Simulation summary

## SiGe (No. 156)
GW (G0W0 from PBE) results
calculated band gap E_g: 0.91 eV
expt.: Si0.5Ge0.5 (alloy, amorphous): optical gap = 1.45 eV (film, hydrogenated a-Si,Ge:H, about 50 at.% Ge, glow discharge, Tauc plot)

## FeNiTi2O6 (R3)
revPBE results
largest on-site spin moment: 3.497 μB

## In2GaAlP2As2 (Pm)
PBE+D3 results
calculated minimum vertical band gap: 0.448 eV

## WTi (No. 65), -1.5% uniaxial strain along [010]
r2SCAN results
near-Fermi-level density of states (DOS, window half-width ≈ 0.2 eV): 1.307 states/eV per atom
Fermi-surface average of v_F: 4.139 10⁵ m/s
E_strain: 3.134 meV atom⁻¹
σ (uniaxial, tension positive): -3.985 GPa